Calculated properties

r²SCAN predicts that Li8SnSiO8 (space group Amm2) has a formation energy per atom of -2.32 eV/atom.

HSE06 gives the zirconium vanadium copper silicide ZrVCu₂Si₄ (space group P4mm) a formation energy per atom of -0.43 eV/atom.

LAK gives ordered Cd₀.₂₅Zn₀.₇₅S₀.₇₅Se₀.₂₅ (space group Amm2) a formation energy per atom of -0.98 eV/atom.

r²SCAN predicts that C₆H₃I₂NSe₃ (space group P-1) (remark: doubtful: it includes the strain energy of another functional's geometry) has a formation energy per atom of 0.22 eV/atom.

GGA-PBEsol predicts that the sodium uranium fluoride Na₂UF₆ (space group P321) has a formation energy per atom of -3.20 eV/atom.

LDA gives the calcium palladium copper phosphide Ca₂PdCuP₂ (space group P-6m2) (remark: doubtful: it includes the strain energy of another functional's geometry) a formation energy per atom of -1.00 eV/atom.

When MgSiO3 (enstatite (orthorhombic), Pbca) is measured, the formation enthalpy is -1545.6 kJ/mol, or -3.2037 eV/atom (298.15 K). TPSS gives post-perovskite MgSiO₃ (remark: doubtful: it includes the strain energy of another functional's geometry) a formation energy per atom of -2.71 eV/atom.

r²SCAN predicts that ordered CuIn₀.₅Al₀.₅S₀.₅Se₁.₅ (space group P1) has a formation energy per atom of -0.69 eV/atom.